First-principles data

Within r2SCAN meta-GGA, an O atom (bonded to 1 In, 1 Ga and 1 Zn; 3.33 Å from the defect) at an O vacancy (charge +2; the missing O was bonded to 2 In and 1 Ga; nearest metals Ga at 2.0 Å, In at 2.4 Å, Zn at 2.8 Å, Ga at 2.8 Å and In at 2.8 Å) in InGaZnO$_4$ (amorphous, low density, 4.75 g/cm³) (remark: not checked against measurements; a learned potential made the glass; includes a lasting rearrangement of the glass; without the cell's charged background, about 0.2 eV higher per unit of positive charge; with the core hole its sign may differ) is found to have a ΔE$_B$(O 1s, initial state) with respect to the pristine-film O average of -0.30 eV and an initial-state oxygen 1s core-electron binding energy minus that of the same atom without the defect of -0.48 eV.